MnGa<sub>2</sub>Se<sub>4</sub> (I-42m, No. 121), neutral antisite Ga on the Mn sublattice, 28-atom simulation cell by PBE (remark: doubtful: the moment doesn't fit the electron count, so bands are partly filled on this k-mesh) => cell spin magnetic moment 4.593 μB, maximum local spin moment 4.044 μB
TaWMo (I4mm, No. 107), Nb-for-W substitution, with 20% niobium by PBEsol => density of states N(E) averaged over approximately E<sub>F</sub> ± 0.4 eV 0.483 states/eV per atom
Fe, (111) film, about 7 Å thick by r²SCAN => density of states N(E) averaged over approximately E<sub>F</sub> ± 0.2 eV 0.740 states/eV per atom, spin polarization ratio near the Fermi energy -63.80 %, maximum local spin moment 2.966 μB
(0 0 1)-oriented rock-salt HfN surface (Fm-3m, No. 225), 15.9 Å thick film by PBE => electron work function 2.30 eV [measured: HfN (Fm-3m): work function 3.7 eV]
Hf<sub>6</sub>ZrN<sub>7</sub> (C2/m, No. 12) by r²SCAN => cell length a 10.62 Å, length of lattice vector b 3.190 Å, unit cell dimension c 9.608 Å, lattice parameter β (conventional cell) 95.67 °
(11-20)-oriented ordered Mg<sub>0.5</sub>Cd<sub>0.5</sub>Se surface (P3m1, No. 156), 6.4 Å thick film by PBEsol => surface energy 0.41 J/m2
(1 0 0)-oriented ordered Sn<sub>0.5</sub>Ge<sub>0.5</sub>O<sub>2</sub> surface (Cmmm, No. 65), 6.5 Å thick film by HSE06@PBE => theoretical bandgap energy 2.69 eV
Li<sub>7</sub>Sn<sub>2</sub> (Cmmm, No. 65), neutral antisite Sn on the Li sublattice (site 1 of 6), 36-atom host supercell, Li-rich regime by LAK (remark: doubtful: it includes the strain energy of another functional's geometry) => energy of formation 2.83 eV
(0 1 0)-oriented MnVP<sub>2</sub> surface (Pmn2<sub>1</sub>, No. 31), 10.6 Å thick film by PBE (remark: doubtful) => density of states N(E) averaged over approximately E<sub>F</sub> ± 0.2 eV 0.832 states/eV per atom
WMo (Cmmm) by PBEsol => density of states N(E) averaged over approximately E<sub>F</sub> ± 0.2 eV 0.542 states/eV per atom
(11-20)-oriented ordered Cd<sub>0.2</sub>Hg<sub>0.8</sub>Te surface (R3m, No. 160), 9.2 Å thick film by PBEsol => theoretical bandgap energy 0.72 eV [measured: bulk Cd0.2Hg0.8Te (alloy, F-43m): band gap 0.16 eV (298 K, optical absorption)]
ZrO<sub>2</sub> (C2/m, No. 12), neutral O vacancy (site 2 of 4), 36-atom host supercell, O-rich regime by PBEsol => energy of formation 6.50 eV
TiO<sub>2</sub> (Fd-3m, No. 227), Ge-for-Ti substitution, 1 out of 8 by r²SCAN => substitution energy E<sub>sub</sub> 4.44 eV
Fe<sub>12</sub>Pt<sub>3</sub>Pd (I4/mmm, No. 139), neutral Pt vacancy (site 1 of 2), 32-atom simulation cell by PBEsol => mean outward NN displacement Δr around the defect -0.065 Å, max. displacement of host atoms 0.082 Å
FePt<sub>2</sub>Ni<sub>2</sub> (R-3m, No. 166) by EAM (force field) (remark: without LO-TO splitting) => maximum zone-center phonon frequency (no LO-TO splitting) 284 cm^-1
D03-ordered Fe<sub>3</sub>Co by MEAM (force field) => ΔE<sub>mix</sub> vs. Im-3m Fe and Im-3m Co -30.72 meV atom⁻¹
Na<sub>2</sub>AgSb (Cmcm, No. 63), Ge-for-Sb substitution, with 12.5% germanium by PBE => cell length a 9.329 Å, length of lattice vector b 7.829 Å, unit cell dimension c 5.816 Å, average distance from the dopant site to its 2 nearest neighbors 2.601 Å, relative change in volume per atom -1.312 %
ScHgGaO4 (R3m) by PBEsol => lowest Γ-point phonon frequency excluding acoustic modes (imaginary reported as negative) 14.22 cm^-1
W3MoSi8 (Cmmm), (010) surface, 7.8 Å film by r²SCAN => average nearest-neighbor distance ⟨d<sub>NN</sub>⟩ 2.523 Å, separation of the film's two opposite outermost atomic planes 6.304 Å, smallest interatomic separation 2.500 Å
Zn₃CdSeSTe₂ (Cm, monoclinic) by PBE => bulk modulus K 48 GPa
(0 1 0)-oriented PtGeO<sub>3</sub> surface (Cc, No. 9), 11.7 Å thick film by PBEsol => E<sub>vac</sub> − E<sub>VBM</sub> 5.83 eV
Mg<sub>2</sub>SiGeO<sub>6</sub> (Cm, No. 8) by mBJ (remark: doubtful) => m<sub>h</sub>* (harmonic average over directions) 5.001 m₀
α-Ge<sub>3</sub>N<sub>4</sub>, neutral H interstitial, 28-atom host supercell, N-rich regime by PET-OMat-S (machine-learned potential) => energy of formation 0.27 eV
ZrPtSi2 (Pmc21), (010) surface, 20.8 Å film by PBEsol => electron work function 3.09 eV